Computed values

When the Pnma SrSnO3(010)/C2/m Al2O3(100) interface is calculated with r2SCAN+rVV10, the work of separation is 2.22 J/m², the minimum atom–atom distance between film and substrate is 1.90 Å and the potential step due to the interface dipole is -0.668 eV. When the Fm-3m Ag(100)/I4/mmm SnF4(001) interface, coincidence cell 2 is calculated with r2SCAN+rVV10 (remark: this method failed a lab check: work of separation), the work of separation is 0.548 J/m². When a CaSnO3/Pb0.5Ba0.5HfO3 heterostructure, coherently strained to (001)-oriented SrSnO3 is calculated with a dielectric-dependent hybrid+SOC (remark: this method failed a lab check: barrier for electrons), the conduction-band offset (Pb0.5Ba0.5HfO3 minus CaSnO3) is 0.608 eV. When a PdTe2 contact to 1L SnSe is calculated with r2SCAN+rVV10 with HSE06 band edges (remark: this method failed a lab check: a barrier's change between two contacts, against spectra), the Schottky barrier to the conduction band is 1.10 eV and the Schottky barrier to the valence band is 0.446 eV.